First-principles data

| Formula | Space group | Case | Functional | Result |
|---|---|---|---|---|
| 4H-SiC | P63mc, No. 186 | Pd-for-Si substitution (PdSi), 2b site, CN = 4 (C), d_avg = 1.89 Å | DD-RSH-CAM | dNN(Pd–C) at q = +2 2.00 Å; off-center distance of the Pd dopant, charge state +2 0.03 Å; dNN(Pd–C) at q = +1 2.02 Å; off-center distance of the Pd dopant, charge state +1 0.04 Å; dNN(Pd–C) at q = 0 2.03 Å; off-center distance of the Pd dopant, charge state 0 0.02 Å |
| C | Fd-3m | interstitial Pd | DD-RSH-CAM | dNN(Pd–C) at q = +2 1.80 Å; dNN(Pd–C) at q = +1 1.79 Å; dNN(Pd–C) at q = 0 1.80 Å; dNN(Pd–C) at q = -1 1.79 Å; dNN(Pd–C) at q = -2 1.79 Å |